Relaxed structures from a DFT study of Br on N's site in GaAl7N8 (Cm)

They can include metastable forms and reference structures, such as a clean host or a free molecule. Learned potentials proposed many of the starting structures, and made any amorphous part.

A periodic cell (Al28BrGa4N31), relaxed in HSE06 with forces of up to 0.13 eV/Å left:
64
Lattice="-5.0094 -6.2314 -5.3961 5.0094 -6.2314 5.3961 -5.0098 -6.2314 5.3975" pbc="T T T"
Al -4.975 -7.784 -2.719
N -4.374 -9.348 -1.853
Al -2.504 -9.352 -1.837
Al -2.509 -6.227 -1.779
Al -2.481 -3.113 -1.792
N -4.428 -6.241 -1.74
Ga -4.988 -9.21 -0.069
N -2.679 -12.336 0.029
N -6.93 -9.32 -0.043
N -1.986 -9.306 0.004
N -1.952 -6.224 0.018
Ga -0.01 -6.187 0.017
N -1.931 -3.146 0.016
Al -0.007 -3.091 0.045
Br 0.681 -11.032 0.835
Al -6.726 -10.926 0.899
N 0.593 -7.814 0.881
N -4.4 -7.734 0.941
Al -2.53 -7.743 0.945
Al -2.518 -4.67 0.922
N 0.629 -4.637 0.903
N -4.658 -10.807 0.997
Al -2.673 -10.809 0.951
N 0.795 -1.678 1.007
Al -4.999 -13.996 2.68
N -1.871 -14.001 2.676
N -1.973 -10.877 2.728
Al -5.031 -7.77 2.713
N -1.876 -7.815 2.694
Al -0.001 -7.804 2.671
Al 0.006 -4.662 2.668
N -1.872 -4.633 2.69
N -6.875 -14.002 2.751
N -6.869 -10.915 2.768
Al -4.982 -10.872 2.845
Al -0.143 -10.904 3.022
N -4.219 -6.215 3.435
N 0.562 -6.238 3.458
N -4.411 -15.552 3.568
Al -2.495 -15.564 3.566
N -4.377 -12.468 3.581
Al -2.501 -12.484 3.599
N -4.402 -9.312 3.642
Al -2.529 -9.298 3.637
N 0.624 -9.342 3.576
Al -2.373 -6.218 3.603
Al 2.471 -6.235 3.581
Ga -5.218 -6.814 5.059
Al -5.166 -15.32 5.221
N -1.911 -12.465 5.396
N -1.917 -9.366 5.398
Ga 0.007 -9.346 5.435
N -1.704 -6.281 5.371
Al 0.324 -6.26 5.352
Al -0.012 -12.465 5.455
Al -2.521 -14.033 6.275
Al -2.493 -10.902 6.306
N 0.605 -10.94 6.314
Al -2.381 -7.774 6.311
Al 2.51 -7.761 6.266
N 0.606 -7.832 6.358
N -1.941 -14.035 8.048
N -1.871 -10.913 8.103
Al 0.036 -10.922 8.1

A periodic cell (Al28BrGa4N31, charge -1, net moment 1 μB), relaxed in HSE06 with forces of up to 0.11 eV/Å left:
64
Lattice="-5.0094 -6.2314 -5.3961 5.0094 -6.2314 5.3961 -5.0098 -6.2314 5.3975" pbc="T T T"
Al -4.966 -7.788 -2.729
N -4.37 -9.354 -1.858
Al -2.5 -9.346 -1.845
N -4.361 -6.305 -1.776
Al -2.486 -6.237 -1.79
Al -2.462 -3.104 -1.8
Al -0.154 -9.11 -0.156
Ga -4.991 -9.181 -0.073
N -2.727 -12.341 0.022
N -6.933 -9.315 -0.042
N -1.993 -9.3 -0.006
N -1.932 -6.217 0.015
Ga 0.003 -6.192 0.003
N -1.91 -3.142 0.012
Al 0.006 -3.09 0.036
Br 0.654 -11.017 0.928
Al -6.733 -10.917 0.898
Al -2.69 -10.807 0.934
N 0.586 -7.812 0.875
N -4.41 -7.687 0.915
Al -2.541 -7.728 0.93
Al -2.492 -4.664 0.932
N 0.628 -4.637 0.897
N -4.672 -10.792 0.979
N 0.791 -1.681 0.995
N -6.852 -14.011 2.741
Al -4.985 -14.015 2.664
N -1.873 -13.998 2.673
N -2.017 -10.867 2.694
N -1.881 -7.81 2.686
Al 0.001 -7.802 2.661
Al -5.014 -7.748 2.692
Al 0.014 -4.66 2.666
N -1.856 -4.63 2.703
N -6.847 -10.914 2.767
Al -4.965 -10.867 2.829
Al -0.195 -10.902 3.234
N 0.558 -6.235 3.445
N 0.68 -9.289 3.536
N -4.211 -6.221 3.468
N -4.405 -15.555 3.589
Al -2.492 -15.559 3.569
N -4.376 -12.473 3.562
Al -2.498 -12.469 3.597
N -4.409 -9.296 3.63
Al -2.532 -9.301 3.633
Al -2.366 -6.217 3.607
Al 2.47 -6.236 3.583
Ga -5.209 -6.78 5.087
Al 0.313 -6.278 5.348
N -1.953 -12.487 5.411
Al -0.034 -12.371 5.4
Ga -0.017 -9.435 5.394
N -1.958 -9.338 5.41
N -1.707 -6.274 5.373
Al -2.529 -14.038 6.288
Al -2.491 -10.901 6.295
N 0.591 -7.875 6.333
Al -2.385 -7.764 6.315
Al 2.498 -7.764 6.254
N 0.663 -10.943 6.393
N -1.912 -14.022 8.051
N -1.866 -10.912 8.103
Al 0.049 -10.926 8.13

A periodic cell (Al28BrGa4N31, charge -2), relaxed in HSE06:
64
Lattice="-5.0094 -6.2314 -5.3961 5.0094 -6.2314 5.3961 -5.0098 -6.2314 5.3975" pbc="T T T"
Al -4.978 -7.784 -2.76
N -4.371 -9.355 -1.92
Al -7.5 -9.341 -1.824
Al -2.501 -9.339 -1.84
N -4.45 -6.232 -1.783
Al -2.535 -6.217 -1.784
Al -2.481 -3.088 -1.776
N -6.895 -9.306 -0.06
Ga -4.969 -9.208 -0.125
N -2.033 -9.334 0.01
Al -4.988 -6.217 0.039
N -2.112 -6.131 0.025
Al -0.002 -3.153 0.031
N -1.926 -3.083 0.035
N -2.751 -12.377 0.118
Br 0.677 -10.944 0.787
N 0.585 -4.745 0.827
Al -6.754 -10.905 0.885
N -4.397 -7.737 0.908
Al -2.517 -7.723 0.909
Al -2.55 -4.618 0.94
N 0.717 -1.67 0.926
N -4.686 -10.769 0.958
Al -2.685 -10.813 0.971
N 0.739 -7.931 1.066
Al 0.031 -4.708 2.619
N -6.978 -13.981 2.684
N -1.858 -14.005 2.691
N -1.908 -10.833 2.717
Al -4.995 -7.752 2.68
N -1.846 -7.81 2.679
Al 0.043 -7.808 2.72
N -1.839 -4.625 2.681
N -6.876 -10.891 2.766
Al -4.983 -10.81 2.797
Al -5.063 -13.951 2.86
Al -0.092 -10.864 2.985
N -4.252 -12.324 3.403
N -4.162 -6.23 3.375
N -4.358 -15.617 3.547
N 0.583 -6.233 3.512
Al -2.447 -12.444 3.577
N -4.398 -9.274 3.628
Al -2.516 -9.288 3.618
Al -2.34 -6.211 3.573
N 0.632 -9.338 3.668
Al 2.531 -6.246 3.668
Ga -5.217 -6.722 5.022
Al -5.207 -15.043 5.134
Ga -5.111 -12.649 5.223
N -1.878 -12.471 5.388
N -1.975 -9.375 5.397
N -1.726 -6.272 5.36
Al 0.303 -6.269 5.405
Ga -0.051 -9.335 5.495
Al -2.473 -14.041 6.31
Al -2.536 -10.949 6.294
N 0.569 -10.922 6.328
Al -2.438 -7.765 6.275
Al 2.409 -7.775 6.35
N 0.518 -7.84 6.45
N -1.878 -14.031 8.081
N -1.889 -10.919 8.106
Al 0.034 -10.925 8.114

A periodic cell (Al28BrGa4N31, charge -4), relaxed in HSE06:
64
Lattice="-5.0094 -6.2314 -5.3961 5.0094 -6.2314 5.3961 -5.0098 -6.2314 5.3975" pbc="T T T"
Al -4.989 -7.756 -2.731
N -4.347 -9.326 -1.878
Al -2.488 -9.363 -1.839
Al -7.487 -9.339 -1.831
N -4.348 -6.321 -1.752
Al -2.481 -6.242 -1.768
Al -2.442 -3.106 -1.819
N -6.866 -9.271 -0.103
N -2.916 -12.477 0.047
N -1.953 -9.307 -0.014
Ga -4.913 -9.203 -0.041
N -1.924 -6.245 0.031
N -1.932 -3.171 0.018
Al -1.985 -11.097 0.748
N 0.583 -7.765 0.826
Al -6.688 -10.883 0.908
N -4.8 -10.837 0.929
N 0.588 -4.572 0.859
Al -2.549 -7.762 0.95
N -4.41 -7.675 0.956
Al -2.472 -4.692 0.959
N 0.674 -1.537 0.973
Br 0.99 -10.786 1.097
N -1.9 -14.021 2.645
N -1.923 -10.908 2.647
Al 0.036 -7.78 2.629
Al 0.041 -4.635 2.649
N -6.882 -14.017 2.741
Al -5.016 -14.049 2.658
N -1.848 -7.822 2.687
N -1.811 -4.63 2.713
N -6.775 -10.943 2.842
Al -4.899 -10.884 2.756
Al -5.037 -7.718 2.814
Al -0.14 -10.859 3.342
N 0.552 -6.212 3.413
N -4.353 -12.496 3.525
N 0.741 -9.206 3.497
N -4.149 -6.207 3.519
N -4.391 -15.556 3.605
Al -2.479 -12.474 3.561
N -4.364 -9.333 3.582
Al -2.501 -9.336 3.606
Al 2.492 -6.325 3.613
Al -2.34 -6.221 3.617
Ga 4.668 -6.553 5.09
Al -5.117 -15.387 5.264
N -1.983 -12.476 5.392
Ga -5.003 -12.388 5.363
Al -0.037 -12.3 5.432
Ga -0.123 -9.615 5.377
N -2.105 -9.291 5.44
Al -5.031 -9.182 5.355
N -1.73 -6.279 5.379
Al 0.246 -6.309 5.358
Al -2.526 -14.048 6.233
Al -2.535 -10.889 6.281
N 0.474 -7.994 6.327
Al 2.356 -7.872 6.254
Al -2.479 -7.717 6.311
N 0.728 -10.995 6.54
N -1.926 -14.059 7.968
N -1.884 -10.939 8.101
Al 0.052 -10.955 8.22

A periodic cell (Al28BrGa4N31, charge -3, net moment 1 μB), relaxed in HSE06 with forces of up to 0.12 eV/Å left:
64
Lattice="-5.0094 -6.2314 -5.3961 5.0094 -6.2314 5.3961 -5.0098 -6.2314 5.3975" pbc="T T T"
Al -4.998 -7.746 -2.741
N -4.356 -9.322 -1.898
Al -2.494 -9.346 -1.86
Al -7.494 -9.348 -1.805
N -4.354 -6.3 -1.764
Al -2.48 -6.224 -1.779
Al -2.411 -3.094 -1.818
N -6.857 -9.293 -0.062
Ga -4.916 -9.184 -0.073
Al -0.14 -9.194 -0.121
N -1.994 -9.305 -0.019
N -1.917 -6.228 0.019
N -1.887 -3.143 0.014
Al -2.441 -10.971 0.828
N 0.591 -7.799 0.828
Al -6.647 -10.896 0.909
N -4.647 -10.825 0.933
N -4.395 -7.672 0.921
Al -2.535 -7.739 0.938
N 0.596 -4.601 0.868
N 0.647 -1.522 0.943
Al -2.46 -4.675 0.953
Br 0.944 -10.86 1.075
Al 0.048 -7.793 2.628
Al -5.021 -14.062 2.667
N -6.891 -14 2.735
N -1.905 -14.03 2.671
N -1.972 -10.905 2.656
N -1.837 -7.83 2.68
Al -4.98 -7.735 2.732
N -1.82 -4.63 2.72
Al 0.035 -4.644 2.65
N -6.749 -10.928 2.808
Al -4.88 -10.883 2.785
Al -0.162 -10.845 3.322
N 0.562 -6.217 3.412
N -4.355 -12.506 3.53
N 0.776 -9.222 3.472
N -4.142 -6.253 3.491
N -4.399 -15.573 3.621
Al -2.482 -12.485 3.583
N -4.373 -9.311 3.595
Al -2.499 -9.325 3.626
Al 2.498 -6.273 3.607
Al -2.326 -6.231 3.607
Ga 4.7 -6.455 5.095
Al 0.263 -6.367 5.341
N -1.972 -12.487 5.405
Ga -4.996 -12.417 5.369
Al -0.032 -12.298 5.418
Ga -0.132 -9.618 5.372
Al -4.982 -9.235 5.388
N -1.702 -6.271 5.378
N 2.129 -6.3 5.433
N -2.128 -9.282 5.455
Al -2.512 -14.049 6.272
Al -2.528 -10.894 6.281
N 0.476 -8.015 6.335
Al 2.359 -7.894 6.29
Al -2.487 -7.706 6.313
N 0.734 -10.994 6.524
N -1.87 -14.019 8.018
N -1.887 -10.917 8.086
Al 0.05 -10.968 8.212

A periodic cell (Al28BrGa4N31, charge +2), relaxed in DD-RSH-CAM:
64
Lattice="-5.0094 -6.2314 -5.3961 5.0094 -6.2314 5.3961 -5.0098 -6.2314 5.3975" pbc="T T T"
Al -5.02 -7.779 -2.703
N -4.383 -9.339 -1.886
Al -2.513 -9.343 -1.855
Al -7.511 -9.343 -1.805
Al -2.502 -6.221 -1.793
Al -2.475 -3.118 -1.789
N -4.423 -6.243 -1.748
Ga -4.939 -9.267 -0.073
N -6.891 -9.318 -0.022
N -1.971 -9.325 -0.017
N -1.953 -6.225 0.006
Ga -0.008 -6.18 0.017
Al 0.005 -3.157 0.025
N -1.897 -3.113 0.013
Al -5.007 -6.244 0.058
Al -6.827 -10.909 0.904
N -4.511 -10.932 0.915
Al -2.547 -10.895 0.903
Br 0.718 -10.894 0.913
N -4.382 -7.756 0.928
Al -2.517 -7.757 0.926
N 0.608 -7.793 0.908
Al -2.508 -4.667 0.912
N 0.626 -4.641 0.932
N 0.613 -1.614 0.915
N -6.914 -13.999 2.696
Al -5.016 -13.979 2.658
N -1.899 -14.018 2.702
N -6.829 -10.905 2.749
N -1.97 -10.897 2.724
Al -5.015 -7.818 2.661
N -1.897 -7.795 2.7
Al -0.007 -7.798 2.692
N -1.911 -4.666 2.706
Al -0.012 -4.67 2.691
Al -4.936 -10.902 2.788
Al -0.16 -10.901 3.087
N -4.386 -6.255 3.515
Al 2.468 -6.227 3.541
N -4.424 -15.541 3.553
N -4.383 -12.479 3.584
Al -2.512 -12.496 3.62
N -4.415 -9.322 3.624
Al -2.535 -9.307 3.618
N 0.621 -9.335 3.603
Al -2.472 -6.231 3.591
N 0.595 -6.235 3.55
Al -5.168 -15.254 5.199
Ga -5.183 -6.567 5.186
Al 0.078 -6.296 5.334
N -1.898 -12.461 5.406
N -1.952 -9.345 5.402
N -1.821 -6.269 5.37
N 2.979 -6.24 5.378
Ga -0.007 -9.328 5.452
Al -2.495 -14.022 6.295
Al -2.496 -10.906 6.302
N 0.61 -10.933 6.325
Al -2.491 -7.778 6.294
N 0.629 -7.755 6.32
Al 2.491 -7.817 6.323
N -1.904 -14.025 8.093
N -1.895 -10.906 8.095
Al -0.006 -10.902 8.092

A periodic cell (Al28BrGa4N31, charge +1, net moment 1 μB), relaxed in DD-RSH-CAM:
64
Lattice="-5.0094 -6.2314 -5.3961 5.0094 -6.2314 5.3961 -5.0098 -6.2314 5.3975" pbc="T T T"
Al -5.004 -7.777 -2.69
N -4.379 -9.338 -1.857
Al -7.507 -9.341 -1.811
Al -2.511 -9.338 -1.843
Al -2.502 -6.222 -1.782
Al -2.476 -3.108 -1.787
N -4.419 -6.242 -1.725
N -2.092 -12.437 -0.004
N -6.904 -9.319 -0.026
Ga -4.95 -9.259 -0.048
N -1.972 -9.314 -0.007
N -1.957 -6.227 0.016
Ga -0.011 -6.168 0.014
N -1.933 -3.138 0.023
Al -0.01 -3.092 -0.007
Al -5.015 -6.243 0.078
Br 0.683 -10.975 0.857
Al -6.854 -10.911 0.905
N -4.524 -10.923 0.92
Al -2.552 -10.883 0.913
Al -2.53 -7.754 0.942
N 0.599 -7.788 0.897
Al -2.518 -4.673 0.923
N 0.617 -4.615 0.913
N -4.399 -7.753 0.962
N 0.674 -1.618 0.986
N -6.894 -13.996 2.716
Al -5.007 -13.979 2.665
N -1.892 -14.014 2.7
N -1.944 -10.899 2.722
Al -5.033 -7.808 2.737
N -1.884 -7.794 2.704
Al 0.001 -7.793 2.684
N -1.889 -4.653 2.703
Al -0.001 -4.652 2.679
N -6.838 -10.907 2.753
Al -4.94 -10.911 2.78
Al -0.13 -10.907 3.054
N -4.326 -6.197 3.483
N 0.59 -6.226 3.538
Al 2.466 -6.227 3.547
N -4.418 -15.533 3.556
N -4.376 -12.48 3.581
Al -2.503 -12.487 3.614
N -4.374 -9.37 3.597
Al -2.517 -9.316 3.615
N 0.622 -9.333 3.59
Al -2.455 -6.217 3.593
Ga -5.259 -6.778 5.07
Al -5.161 -15.276 5.212
Al 0.099 -6.283 5.335
N -1.906 -12.454 5.403
N -1.938 -9.34 5.402
Ga 0 -9.328 5.443
N -1.8 -6.268 5.373
Al -2.509 -14.02 6.28
Al -2.505 -10.893 6.299
N 0.601 -10.926 6.323
Al -2.473 -7.773 6.309
N 0.626 -7.757 6.322
Al 2.491 -7.809 6.312
N -1.944 -14.026 8.06
N -1.897 -10.899 8.095
Al 0.002 -10.895 8.096

A periodic cell (Al28BrGa4N31), relaxed in DD-RSH-CAM with forces of up to 0.15 eV/Å left:
64
Lattice="-5.0094 -6.2314 -5.3961 5.0094 -6.2314 5.3961 -5.0098 -6.2314 5.3975" pbc="T T T"
Al -4.975 -7.785 -2.72
N -4.374 -9.348 -1.856
Al -2.506 -9.351 -1.839
Al -7.503 -9.333 -1.828
Al -2.508 -6.226 -1.778
Al -2.481 -3.114 -1.792
N -4.428 -6.24 -1.739
Ga -4.984 -9.211 -0.068
N -2.685 -12.339 0.026
N -6.925 -9.322 -0.043
N -1.989 -9.305 0.003
N -1.954 -6.225 0.019
Ga -0.009 -6.185 0.017
N -1.935 -3.148 0.016
Al -0.008 -3.091 0.044
Br 0.684 -11.019 0.841
Al -6.72 -10.927 0.9
Al -2.673 -10.814 0.948
N 0.591 -7.816 0.879
N -4.4 -7.732 0.943
Al -2.532 -7.742 0.945
Al -2.52 -4.672 0.922
N 0.628 -4.633 0.904
N -4.658 -10.809 0.996
N 0.796 -1.68 1.006
Al -4.999 -13.995 2.679
N -1.871 -14.002 2.677
N -1.974 -10.879 2.729
Al -5.032 -7.771 2.713
N -1.876 -7.816 2.693
Al -0.002 -7.805 2.67
Al 0.005 -4.662 2.667
N -1.872 -4.633 2.689
N -6.874 -14.001 2.751
N -6.863 -10.915 2.767
Al -4.98 -10.872 2.843
Al -0.146 -10.904 3.028
N -4.218 -6.217 3.433
N 0.561 -6.239 3.457
N -4.413 -15.551 3.568
N -4.376 -12.468 3.579
Al -2.502 -12.485 3.599
N -4.401 -9.314 3.641
Al -2.529 -9.299 3.636
N 0.622 -9.344 3.576
Al -2.372 -6.218 3.601
Al 2.467 -6.236 3.581
Ga -5.196 -6.805 5.064
Al -5.171 -15.315 5.218
N -1.912 -12.465 5.396
N -1.918 -9.367 5.397
Ga 0.009 -9.345 5.438
N -1.705 -6.28 5.371
Al 0.325 -6.261 5.352
Al -0.012 -12.466 5.457
Al -2.522 -14.035 6.274
Al -2.495 -10.901 6.305
N 0.604 -10.942 6.316
Al -2.382 -7.776 6.312
Al 2.506 -7.761 6.266
N 0.606 -7.829 6.36
N -1.944 -14.037 8.046
N -1.873 -10.912 8.102
Al 0.036 -10.924 8.101

A periodic cell (Al28BrGa4N31, charge -1, net moment 1 μB), relaxed in DD-RSH-CAM with forces of up to 0.13 eV/Å left:
64
Lattice="-5.0094 -6.2314 -5.3961 5.0094 -6.2314 5.3961 -5.0098 -6.2314 5.3975" pbc="T T T"
Al -4.965 -7.788 -2.73
N -4.37 -9.354 -1.861
Al -2.502 -9.346 -1.847
N -4.361 -6.305 -1.775
Al -2.486 -6.236 -1.789
Al -2.463 -3.105 -1.801
Al -0.158 -9.104 -0.16
Ga -4.987 -9.182 -0.073
N -2.733 -12.343 0.02
N -6.928 -9.316 -0.042
N -1.996 -9.299 -0.007
N -1.934 -6.218 0.016
Ga 0.005 -6.19 0.004
N -1.914 -3.144 0.013
Al 0.004 -3.091 0.036
Br 0.658 -11.005 0.933
Al -6.726 -10.918 0.899
Al -2.69 -10.812 0.932
N 0.584 -7.814 0.874
N -4.41 -7.685 0.917
Al -2.542 -7.728 0.931
Al -2.495 -4.665 0.932
N 0.628 -4.633 0.899
N -4.671 -10.794 0.98
N 0.791 -1.683 0.995
N -6.852 -14.011 2.741
Al -4.986 -14.013 2.664
N -1.873 -13.999 2.674
N -2.018 -10.869 2.695
Al -5.016 -7.75 2.692
N -1.88 -7.811 2.686
Al 0.001 -7.803 2.661
Al 0.013 -4.661 2.666
N -1.856 -4.63 2.703
N -6.843 -10.914 2.766
Al -4.964 -10.867 2.827
Al -0.196 -10.904 3.235
N 0.557 -6.235 3.444
N 0.677 -9.291 3.539
N -4.209 -6.224 3.465
N -4.406 -15.553 3.589
Al -2.491 -15.56 3.571
N -4.376 -12.472 3.561
Al -2.5 -12.469 3.596
N -4.407 -9.298 3.631
Al -2.532 -9.302 3.633
Al -2.365 -6.218 3.604
Al 2.466 -6.236 3.582
Ga -5.188 -6.773 5.09
Al 0.314 -6.279 5.347
N -1.955 -12.488 5.41
Al -0.034 -12.371 5.401
Ga -0.015 -9.431 5.399
N -1.959 -9.338 5.409
N -1.709 -6.273 5.373
Al -2.53 -14.04 6.286
Al -2.492 -10.9 6.293
N 0.591 -7.87 6.337
Al -2.386 -7.767 6.315
Al 2.494 -7.764 6.254
N 0.662 -10.944 6.394
N -1.915 -14.023 8.049
N -1.867 -10.912 8.101
Al 0.05 -10.927 8.129

A periodic cell (Al28BrGa4N31, charge -2), relaxed in DD-RSH-CAM with forces of up to 0.13 eV/Å left:
64
Lattice="-5.0094 -6.2314 -5.3961 5.0094 -6.2314 5.3961 -5.0098 -6.2314 5.3975" pbc="T T T"
Al -4.979 -7.784 -2.76
N -4.372 -9.353 -1.919
Al -7.498 -9.345 -1.823
Al -2.504 -9.338 -1.841
N -4.449 -6.231 -1.78
Al -2.533 -6.219 -1.783
Al -2.481 -3.09 -1.777
N -6.891 -9.308 -0.058
Ga -4.966 -9.21 -0.12
N -2.04 -9.335 0.009
Al -4.991 -6.218 0.041
N -2.105 -6.134 0.026
N -1.93 -3.086 0.035
Al -0.004 -3.149 0.03
N -2.757 -12.381 0.116
Br 0.681 -10.932 0.796
N 0.587 -4.733 0.833
Al -6.747 -10.907 0.886
N -4.397 -7.734 0.91
Al -2.519 -7.725 0.908
Al -2.551 -4.622 0.938
N 0.716 -1.67 0.926
N -4.687 -10.774 0.959
Al -2.684 -10.819 0.969
N 0.732 -7.921 1.057
Al 0.031 -4.706 2.621
N -6.981 -13.981 2.68
N -1.86 -14.005 2.691
N -1.911 -10.836 2.72
Al -4.998 -7.755 2.679
N -1.845 -7.811 2.678
Al 0.044 -7.808 2.715
N -1.838 -4.628 2.679
N -6.87 -10.893 2.768
Al -4.979 -10.813 2.795
Al -5.065 -13.953 2.861
Al -0.097 -10.866 2.993
N -4.256 -12.325 3.41
N -4.161 -6.235 3.373
N -4.355 -15.621 3.546
N 0.583 -6.234 3.51
Al -2.452 -12.446 3.577
N -4.397 -9.275 3.627
Al -2.516 -9.289 3.616
Al -2.34 -6.212 3.569
N 0.631 -9.339 3.664
Al 2.529 -6.246 3.667
Ga -5.195 -6.713 5.023
Al -5.212 -15.04 5.126
Ga -5.105 -12.634 5.23
N -1.882 -12.471 5.389
N -1.973 -9.373 5.394
N -1.728 -6.27 5.359
Al 0.305 -6.271 5.404
Ga -0.047 -9.333 5.496
Al -2.477 -14.044 6.309
Al -2.535 -10.944 6.293
N 0.569 -10.925 6.328
Al -2.439 -7.766 6.274
Al 2.405 -7.775 6.351
N 0.518 -7.837 6.453
N -1.882 -14.035 8.078
N -1.888 -10.918 8.105
Al 0.037 -10.927 8.113

A periodic cell (Al28BrGa4N31, charge -3, net moment 1 μB), relaxed in DD-RSH-CAM with forces of up to 0.11 eV/Å left:
64
Lattice="-5.0094 -6.2314 -5.3961 5.0094 -6.2314 5.3961 -5.0098 -6.2314 5.3975" pbc="T T T"
Al -4.994 -7.75 -2.741
N -4.356 -9.326 -1.897
Al -2.496 -9.346 -1.863
Al -7.491 -9.346 -1.804
N -4.35 -6.305 -1.766
Al -2.478 -6.227 -1.779
Al -2.417 -3.094 -1.817
N -6.856 -9.295 -0.061
Ga -4.915 -9.185 -0.071
Al -0.144 -9.19 -0.127
N -1.996 -9.3 -0.022
N -1.919 -6.226 0.02
N -1.893 -3.141 0.016
Al -2.44 -10.97 0.827
N 0.587 -7.804 0.83
Al -6.645 -10.898 0.909
N -4.654 -10.827 0.936
N -4.396 -7.67 0.922
Al -2.538 -7.737 0.937
N 0.597 -4.599 0.87
N 0.653 -1.533 0.945
Al -2.464 -4.675 0.955
Br 0.946 -10.854 1.077
Al 0.046 -7.796 2.63
Al -5.019 -14.059 2.669
N -6.887 -14.002 2.734
N -1.903 -14.029 2.671
N -1.974 -10.906 2.655
N -1.839 -7.83 2.68
Al -4.982 -7.738 2.73
N -1.821 -4.63 2.72
Al 0.033 -4.646 2.65
N -6.749 -10.927 2.808
Al -4.884 -10.882 2.786
Al -0.165 -10.852 3.326
N 0.561 -6.219 3.411
N -4.355 -12.503 3.532
N 0.768 -9.225 3.482
N -4.145 -6.254 3.486
N -4.398 -15.571 3.62
Al -2.483 -12.484 3.583
N -4.372 -9.313 3.596
Al -2.5 -9.327 3.624
Al 2.493 -6.271 3.601
Al -2.329 -6.231 3.606
Ga 4.723 -6.462 5.097
Al 0.267 -6.362 5.341
N -1.977 -12.491 5.406
Ga -4.994 -12.417 5.373
Al -0.033 -12.296 5.415
Ga -0.123 -9.604 5.38
N -2.117 -9.283 5.45
Al -4.986 -9.239 5.388
N -1.701 -6.272 5.377
N 2.13 -6.296 5.426
Al -2.514 -14.052 6.272
Al -2.528 -10.893 6.276
N 0.483 -8.003 6.341
Al 2.36 -7.886 6.29
Al -2.482 -7.712 6.312
N 0.731 -10.99 6.521
N -1.874 -14.021 8.018
N -1.888 -10.914 8.081
Al 0.052 -10.966 8.208

A periodic cell (Al28BrGa4N31, charge -4), relaxed in DD-RSH-CAM with forces of up to 0.11 eV/Å left:
64
Lattice="-5.0094 -6.2314 -5.3961 5.0094 -6.2314 5.3961 -5.0098 -6.2314 5.3975" pbc="T T T"
Al -4.985 -7.76 -2.733
N -4.347 -9.331 -1.877
Al -2.489 -9.361 -1.842
Al -7.484 -9.338 -1.829
N -4.345 -6.326 -1.754
Al -2.479 -6.243 -1.767
Al -2.446 -3.106 -1.818
N -6.865 -9.272 -0.103
N -2.914 -12.474 0.041
N -1.954 -9.301 -0.017
Ga -4.915 -9.205 -0.04
N -1.925 -6.242 0.032
N -1.937 -3.17 0.021
Al -1.993 -11.092 0.748
N 0.58 -7.771 0.827
Al -6.687 -10.887 0.909
N -4.81 -10.839 0.932
Al -2.551 -7.758 0.949
N 0.59 -4.572 0.862
N -4.411 -7.674 0.957
Al -2.475 -4.691 0.961
N 0.679 -1.548 0.973
Br 0.996 -10.777 1.102
N -1.898 -14.019 2.646
N -1.924 -10.909 2.647
Al 0.034 -7.782 2.631
Al 0.04 -4.638 2.648
N -6.878 -14.016 2.74
Al -5.014 -14.047 2.659
N -1.85 -7.822 2.686
N -1.811 -4.629 2.714
N -6.775 -10.942 2.844
Al -4.904 -10.886 2.757
Al -5.04 -7.722 2.813
Al -0.143 -10.866 3.346
N 0.55 -6.214 3.412
N -4.354 -12.495 3.527
N 0.734 -9.208 3.505
N -4.15 -6.207 3.513
N -4.39 -15.554 3.605
Al -2.48 -12.473 3.562
N -4.364 -9.337 3.582
Al -2.502 -9.338 3.605
Al 2.488 -6.323 3.608
Al -2.343 -6.221 3.616
Ga 4.688 -6.552 5.093
Al -5.12 -15.386 5.26
N -1.988 -12.48 5.393
Ga -5.001 -12.39 5.367
Al -0.038 -12.299 5.427
Ga -0.114 -9.602 5.383
N -2.095 -9.292 5.436
Al -5.033 -9.187 5.355
N -1.73 -6.281 5.377
Al 0.251 -6.305 5.36
Al -2.529 -14.051 6.233
Al -2.534 -10.888 6.276
N 0.481 -7.984 6.333
Al 2.358 -7.866 6.255
Al -2.476 -7.722 6.309
N 0.725 -10.991 6.535
N -1.93 -14.062 7.966
N -1.883 -10.936 8.097
Al 0.056 -10.953 8.215
